Simulation summary

Compound, Space group, Theory, Formation energy per atom [eV/atom]
ZnHg2SnTe4, P-4m2, DFT (PBEsol), -0.1
NiV, P4/mmm, DFT (LDA), -0.2
C2H3HgClN, P2_1/m, r²SCAN+D3(BJ), 0.0
RuBaF6, R-3m, SevenNet-0 (machine-learned potential), -2.6